Computed values

Compound & Case & Functional & E$_{strain}$ [meV/atom] & Average in-plane stress (σ$_{xx}$ + σ$_{yy}$)/2 (tensile > 0) [GPa] \\
\hline
rock-salt caesium fluoride & +3% biaxial strain in the (001) plane, other dimensions held & PBEsol & 7.846 & 1.488 \\